Computed values

Crystal	Space group	System	Theory	Remark	Result
Cd10Se8TeS	C222	-	PET-MAD-S 1.6+D3(BJ) (machine-learned potential)	-	transverse speed of sound in a polycrystal 1.601 km/s; elastic Debye temperature 175.8 K
In2PAs	P-4m2	neutral In-on-As antisite, 32-atom cell	PBEsol	doubtful: the moment doesn't fit the electron count, so bands are partly filled on this k-mesh	calculated gap between filled and empty levels 0.000 eV
Ge18SnSi	Cm, monoclinic	-	LDA	-	calculated band gap 0.0 eV
orthorhombic magnesium germanium nitride (100)	-	13.7-Å-thick slab	PET-OMat-S (machine-learned potential)	-	surface energy 1.6 J/m²
AlNaSi	Cmme, orthorhombic	silicon-site tin (Sn_Si), biaxial ε∥ = -1% on (110), doping level 1/8	PBE	-	lattice constant a 5.787 Å; lattice constant b 5.987 Å; lattice constant c 7.275 Å; mean distance from the doped site to its 4 nearest neighbours 2.784 Å; change in volume per atom 1.539 %
Zn4HgSeS2Te2	R3m, rhombohedral	-	PBEsol	doubtful: the cell and its end members may not have kept one structure	energy of mixing from HgZn4Se3Te2 and HgZn4S3Te2 in the R3m structure 4.094 meV/atom
orthorhombic platinum silicide	-	neutral hydrogen interstitial (H_i), 32-atom supercell, Si-rich conditions	PET-OMat-S (machine-learned potential)	-	formation energy 1.5 eV
IrPd	P4/mmm	-	PBEsol	-	volume 14 Å³ per atom
marcasite-type RuAs2	Pnnm	(100) surface, 8.1 Å film	LDA	-	work function 5.0 eV
PbSe (lead selenide)	-	(001) film, approximately 9 Å thick, with Mg on the outermost Pb sites	PBE	-	calculated smallest direct gap 0.609 eV
SnGeO4 (010)	Cmmm, orthorhombic	6.6-Å-thick slab	vdW-DF2	-	ionization energy 7.9 eV
AlGaAsP	Cm, monoclinic	-	r2SCAN	-	volume 22 Å³ per atom
B2 RuAl	Pm-3m	(110) surface, 4.2 Å film	LDA	doubtful	density of states within about 0.2 eV of the Fermi level 1.568 states/eV per atom
cubic boron nitride (110)	-	7.6-Å-thick slab	LAK	-	ionization energy 6.9 eV
Cr2SbTe	P-6m2, hexagonal	-	HSEsol	-	magnetic moment 1.7 μB per atom
SrCsICl2	P4mm, tetragonal	-	PET-OMat-S+D3(BJ) (machine-learned potential)	doubtful: the cell and its end members may not have kept one structure	energy of mixing from CsSrCl3 and CsSrI3 in the P1 structure -4.723 meV/atom
Sn2GeSiO8	P2, monoclinic	neutral tin monovacancy (V_Sn) (site 1 of 2), vs. pure elements, 48 atoms/cell	PBE	doubtful: it includes the strain energy of another functional's geometry	formation energy 10.5 eV
Ge3Si6C	Cm, monoclinic	-	PET-OMat-S (machine-learned potential)	-	volume 19 Å³ per atom
GaIn2P2As	P3m1, trigonal	-	r2SCAN	-	lattice constant a 4.115 Å; lattice constant c 10.13 Å
hexagonal lanthanum oxide	-	neutral copper interstitial (Cu_i), 30-atom supercell, La-rich conditions	PET-OMat-S+D3(BJ) (machine-learned potential)	-	formation energy 3.7 eV
CoZn3Br8	-	sheet	PBEsol	-	electron affinity 5.7 eV
Bi3AuGa2 (11-20)	P6/mmm, hexagonal	10.9-Å-thick slab	PBEsol	-	work function 4.2 eV
Al2Cu3Ni3	R-3m, rhombohedral	-	MACE-MPA-0 (machine-learned potential)	-	volume 12 Å³ per atom
NaLiNb2Br12	Pc	Te substituting for Br (site 4 of 12), 1 in 24	LDA	doubtful	net spin moment of the cell 0.005 μB; largest spin moment on one atom 0.002 μB